A two-dimensional (2D) nanosheet of BiSbSe3 (bilayer, parallel stacking, Se above subsurface Se) was studied in r2SCAN+D3(BJ) (remark: doubtful), where its ionisation energy equals 5.5 eV.
Within PET-OMAD-S (machine-learned potential), Al3Ga3Sb2As4 (space group Pm) (1 + 1 superlattice) is found to have an E_f of -0.3 eV/atom.
GaAlSbAs (space group Cm, no. 8) (4:4 superlattice) was studied in GGA-PBEsol, where its average distance d_avg from As to the 4 nearest atoms equals 2.492 Å and its average distance d_avg from Sb to the 4 nearest atoms equals 2.628 Å.
BeBr2 (space group Ibam, no. 72) was studied in SevenNet-0+D3(BJ) (machine-learned potential), where its Voigt–Reuss–Hill shear modulus equals 10.07 GPa, its aggregate Young's modulus Y (VRH) equals 25.17 GPa and its ν_VRH equals 0.250.
IrPtNi2GeSi3 (space group Pm, no. 6) (1:1 superlattice) was studied in GGA-PBEsol, where its density of states within about 0.4 eV of the Fermi energy equals 0.265 states/eV per atom.
Cu2Co2N (space group P4/mmm, no. 123) was studied in MACE-MPA-0 (machine-learned potential), where its E_f equals 0.4 eV/atom.
NiTa2 (space group Fm-3m) was studied in revTPSS, where its calculated E_gap equals 0.0 eV. Experiment gives NiTa2 (C16, I4/mcm) a band gap of 0 eV (a metal, no gap).
Within GGA-PBE, perovskite BaSnO3 (remark: doubtful: it includes the strain energy of another functional's geometry) is found to have an E_f of -2.0 eV/atom.
Within r2SCAN+D3(BJ), GeSSe (space group P3m1, no. 156) is found to have a bulk modulus K of 39 GPa.
Within GGA-PBEsol, MnSnNP (space group P3m1, no. 156) is found to have an average volume per atom of 16 Å^3/atom.
WAl5 (space group P6_322, no. 182) was studied in PET-MAD-S 1.6 (machine-learned potential), where its E_f equals -0.2 eV/atom.
A two-dimensional (2D) nanosheet of ordered InSe0.5S0.5 (two stacked monolayers, same orientation, selenium over hollow sites) was studied in PBE+D3(BJ), where its calculated E_gap equals 1.2 eV.
Within GGA-PBE, AlInMnNi (space group P4mm, no. 99) (1:1 superlattice) is found to have a net spin moment of 0.7 μB/atom.
Within HSE03, a two-dimensional (2D) nanosheet of ordered In0.5Ga0.5O (remark: doubtful) is found to have an EA of 6.4 eV.
WCrN2 (space group P6_3/mmc, no. 194) was studied in GGA-PBEsol, where its density of states within about 0.4 eV of the Fermi energy equals 0.608 states/eV per atom.
Within MACE-MPA-0 (machine-learned potential), Ga3AlN2SbP (space group Pm) (2 + 2 superlattice) is found to have an E_f of -0.2 eV/atom.